Simulation summary

r²SCAN + spin-orbit coupling gives CeMoO₆Zr (No. 102) a m_L(Ce) with spins along the c direction of -0.112 μB, a m_L(Zr) with spins along the c direction of 0.000 μB, a m_L(Mo) with spins along the c direction of -0.085 μB, an orbital magnetic moment of cerium with spins along the a axis of -0.106 μB, an orbital magnetic moment of zirconium with spins along the a axis of -0.003 μB and an orbital magnetic moment of molybdenum with spins along the a axis of -0.092 μB.
r²SCAN+U predicts that La2NiRuO6 (P21/c) has a one-dimensional r.m.s. amplitude of vibration of lanthanum atoms at 298 K of 0.077 Å, a one-dimensional r.m.s. amplitude of vibration of nickel atoms at 298 K of 0.067 Å, a one-dimensional r.m.s. amplitude of vibration of ruthenium atoms at 298 K of 0.058 Å and a one-dimensional r.m.s. amplitude of vibration of oxygen atoms at 298 K of 0.087 Å.
r²SCAN with HSE06 band edges gives Cl on O's site in SrAs2O6 (P-31m) (remark: further charges may be stable) a (1+/1-) defect level above the top of the valence band of 4.38 eV and a (1+/1-) defect level below the bottom of the conduction band of 1.22 eV.
DFT-r2SCAN predicts that the 193Ir Mössbauer spectrum of Cs5IrO6 (C2/m) has an iridium quadrupole splitting Δ of -2.34 mm/s, an Ir-site V_zz of -14.9 ×10²¹ V/m² and an EFG asymmetry parameter η at the Ir site of 0.33.
r²SCAN with HSE06 band edges predicts that fluorine incorporated on the oxygen sublattice in epsilon-Ag₂O₁₁V₄ (No. 12) (site 4i at 0.18 0 0.02, in equilibrium with the phases into which the crystal would decompose) (remark: further charges may be stable) has a formation energy with the Fermi level at midgap of -0.43 eV.
r²SCAN with HSE06 band edges gives chromium incorporated on the hafnium sublattice in ordered Hf₀.₂₅Zr₀.₇₅O₂ (No. 121) a FWHM at room temperature of the luminescence from electron capture by a centre of charge 0 of 0.84 eV.
r²SCAN + spin-orbit coupling gives electrons in WMo3Se4S4 (P3m1) (remark: The undoped crystal's own electrons and holes change the coefficient by 10 μV/K or more up to 10¹⁸ per cm³ at 600 K and up to 10¹⁹ at 900 K, and the second set's often at heavier doping and lower temperature too. Those values hang on the gap, and on giving electrons and holes the same relaxation time. r2SCAN usually makes a gap too narrow. HSE06 gives these bands a gap of 0.90 eV) a (S²σ/τ)_max at room temperature subject to abs(S) ≥ 100 μV/K of 4.3 ×10¹⁰ W/(m K² s), a (S²σ/τ)_max at T = 600 K subject to abs(S) ≥ 100 μV/K of 8.2 ×10¹⁰ W/(m K² s) and a (S²σ/τ)_max at T = 900 K subject to abs(S) ≥ 100 μV/K of 20 ×10¹⁰ W/(m K² s).
r²SCAN+rVV10 with HSE06 band edges predicts that Mn on Al's site in AlSb (F-43m) has a (0/1-) defect level above the top of the valence band of 0.24 eV and a (0/1-) defect level below the bottom of the conduction band of 1.52 eV.
DFT-r2SCAN gives LaNi₃Si (No. 99) an A^U of 0.57.
r²SCAN+rVV10 gives Br₆CsHgSc (No. 149) a Hg-site V_zz of 0.84 ×10²¹ V/m² and an EFG asymmetry parameter η at the Hg site of 0.00.
DFT-r2SCAN gives CaNiN (P42/mmc) a Pugh ratio (K/G) of 1.95, a compressional wave velocity of 6.72 km/s, a shear sound velocity of 3.71 km/s, a mean sound velocity v_m of 4.13 km/s, a θ_D of 503 K and a minimum lattice thermal conductivity κ_min of 1.3 W/(m·K).
DFT-r2SCAN gives AsBi₂Sc₆ (No. 189) an asymptotic Curie temperature of -92 K.
r²SCAN with HSE06 band edges gives interstitial hafnium in orthorhombic HfO₃Sr (No. 62) a (4+/2+) defect level above the top of the valence band of 4.31 eV, a (4+/2+) defect level below the bottom of the conduction band of 1.54 eV, a (2+/0) defect level above the top of the valence band of 4.88 eV, a (2+/0) defect level below the bottom of the conduction band of 0.98 eV, a (0/1-) defect level above the top of the valence band of 5.43 eV and a (0/1-) defect level below the bottom of the conduction band of 0.42 eV.
HSE06 + spin-orbit coupling gives As₂SeTe₂ (No. 166) an intrinsic Seebeck coefficient at room temperature of -381 uV/K.
DFT-r2SCAN predicts that InSr₂ (No. 63) has an In-site V_zz of 1.11 ×10²¹ V/m², an EFG asymmetry parameter η at the In site of 0.37, an absolute value of the nuclear quadrupole coupling constant of indium of 20.7 MHz and a highest In NQR frequency of 3.40 MHz.
r²SCAN + spin-orbit coupling predicts that CrFe2Ni9 (P4/mmm) has a magnetocrystalline anisotropy constant of 0.14 MJ/m³, a magnetocrystalline anisotropy energy of 0.0095 meV per magnetic atom, an anisotropy field of 0.26 T, a magnetic hardness parameter of 0.31 and a theoretical (BH)_max of 224 kJ/m³.
r²SCAN + spin-orbit coupling gives Co₃Ir₄Ni₂ (No. 12) an orbital contribution to the Ni magnetic moment with spins oriented along [0.14 0 1] of 0.059 μB and a m_orb(Ni) for M ∥ b of 0.038 μB.
HSE06 + spin-orbit coupling gives ordered Bi₂Se₂.₅S₀.₅ (No. 12) an intrinsic thermopower along the third most conductive direction at room temperature of -16 uV/K.
DFT-r2SCAN predicts that Ag₆CrO₈Si (No. 141) (at 300 K) has a heat-capacity-weighted anharmonic linewidth-to-frequency ratio in percent of 5.3.
DFT-r2SCAN gives the 197Au Mössbauer spectrum of YAu2Zn2Ga2 (R-3m) a gold quadrupole splitting Δ of 1.99 mm/s, an Au-site V_zz of 18.7 ×10²¹ V/m² and an EFG asymmetry parameter η at the Au site of 0.00.
DFT-r2SCAN predicts that PtRuTa₂ (No. 12) has a Pt-site V_zz of -8.50 ×10²¹ V/m² and an EFG asymmetry parameter η at the Pt site of 0.45.
r²SCAN + spin-orbit coupling gives Fe₅Ti₄Zn (No. 123) a m_L(Zn) with spins along the c direction of -0.003 μB and an orbital magnetic moment of zinc with spins along the a axis of -0.002 μB.
DFT-r2SCAN predicts that ScAu2Zn (P4/mmm) has an Au-site V_zz of -7.56 ×10²¹ V/m² and an EFG asymmetry parameter η at the Au site of 0.00.
r²SCAN + spin-orbit coupling predicts that FeGaLa (No. 12) has an orbital contribution to the La magnetic moment with spins oriented along [−0.14 0 1] of -0.015 μB, an orbital contribution to the Fe magnetic moment with spins oriented along [−0.14 0 1] of 0.054 μB, an orbital contribution to the Ga magnetic moment with spins oriented along [−0.14 0 1] of -0.004 μB, a m_orb(La) for M ∥ b of -0.015 μB, a m_orb(Fe) for M ∥ b of 0.042 μB and a m_orb(Ga) for M ∥ b of -0.001 μB.
r²SCAN + spin-orbit coupling gives As₄Cr₅ (No. 87) a m_L(As) with spins along the c direction of 0.002 μB and an orbital magnetic moment of arsenic with spins along the a axis of 0.003 μB.
DFT-r2SCAN gives Au₂La₈Si (No. 12) an Au-site V_zz of 15.0 ×10²¹ V/m², an EFG asymmetry parameter η at the Au site of 0.66, an absolute value of the nuclear quadrupole coupling constant of gold of 199 MHz, a highest Au NQR frequency of 106 MHz and an EFG asymmetry parameter η at the Si site of 0.20.
r²SCAN+rVV10 and r²SCAN predicts that anti-Ruddlesden-Popper Sr4P2O (I4/mmm) has a hole effective mass including the polaron correction of 3.0 m_e.
DFT-r2SCAN predicts that Ti3Mn2Co (P4/mmm) has a molecular-field ordering temperature of 772 K.
DFT-r2SCAN predicts that Ca3Au2Al9 (Immm) has an Au-site V_zz of -8.01 ×10²¹ V/m², an EFG asymmetry parameter η at the Au site of 0.69, an absolute value of the nuclear quadrupole coupling constant of gold of 106 MHz and a highest Au NQR frequency of 57.1 MHz.
DFT-r2SCAN predicts that IrNdP (No. 109) has an Ir-site V_zz of 39.2 ×10²¹ V/m², an EFG asymmetry parameter η at the Ir site of 0.19, an absolute value of the nuclear quadrupole coupling constant of iridium of 773 MHz, a highest Ir NQR frequency of 389 MHz and an EFG asymmetry parameter η at the P site of 0.53.
DFT-r2SCAN predicts that AuCu₂Pt₈ (No. 12) has an absolute value of the nuclear quadrupole coupling constant of gold of 34.3 MHz and a highest Au NQR frequency of 17.2 MHz.
DFT-r2SCAN predicts that InNiPt₂ (No. 123) has a Pt-site V_zz of -13.4 ×10²¹ V/m² and an EFG asymmetry parameter η at the Pt site of 0.84.